ScIrSn4 in P4/nbm | r2SCAN | net magnetic moment: 0.00 μB/atom